Simulation summary

Task: estimate the HSE03 result for the (110) face of MnCo3B2 (Fmm2) (5.4 Å film).
Answer: vacuum work function 4.13 eV

Q: What does PBEsol give for MgZr2As2 (P4/mbm)?
A: The formation energy from the elements is -0.90 eV atom⁻¹.

Task: estimate the LDA result for La3Se2S (P-3m1).
Answer: electronic DOS in a window of about ±0.4 eV centered on the Fermi energy 0.634 states/eV per atom

Q: What does M06-SX give for ordered Nb3Te0.5S0.5 (Pm-3) (remark: doubtful: it includes the strain energy of another functional's geometry)?
A: The mixing energy relative to Nb3Te and Nb3S in the Pm-3n structure is 52.39 meV/atom.

Task: estimate the r2SCAN result for Hg3ZnSe2Te2 (R3m).
Answer: cell parameter a 4.418 Å and unit-cell edge length c 43.66 Å

Task: estimate the r2SCAN result for Hf2CuIn (I4/mmm).
Answer: electronic DOS in a window of about ±0.2 eV centered on the Fermi energy 0.627 states/eV per atom

Q: What does LDA give for an ultrathin sheet of CrS2 (R3m) (1 layer)?
A: The average electron effective mass is 0.87 m₀.

Task: estimate the WC result for the (100) face of Hf2ZrNi (Pnma) (8.8 Å film) (remark: doubtful: it includes the strain energy of another functional's geometry).
Answer: surface energy σ 2.14 J/m²